Simulation summary

With DFT (r2SCAN), we obtain for the point defect V_P× (6-fold site) in zirconium iron phosphide ZrFe6P4 in P-6m2, no. 187 (33-atom supercell, referenced to the pure elements) (remark: doubtful) an energy of formation of 2.2 eV.

Calculations on the point defect P_Au× (4-fold site) in Au4GeP10 in R3m, no. 160 (30-atom supercell, referenced to the pure elements) with SevenNet-l3i5 (machine-learned potential) yield an energy of formation of 1.7 eV.